| formula | symmetry | case | theory | remark | result |
|---|---|---|---|---|---|
| tetragonal AgGaHg2S4 | #121 | - | HSE06 | - | formation energy per atom -0.42 eV per atom |
| Ca2LaGa6 | P-31m | neutral Ca vacancy, 54-atom cell, from the pure elements | PET-OMat-S (machine-learned potential) | doubtful | E_f 2.80 eV |
| trigonal AlMoN2 (11-20) surface | #156 | 9.0-Å-thick slab | r2SCAN+SOC | - | E_vac − E_F 3.70 eV |
| trigonal Ge2LaNi2Zr (11-20) surface | #164 | 8.3-Å-thick slab | r2SCAN+rVV10 | - | surface energy σ 1.87 J/m² |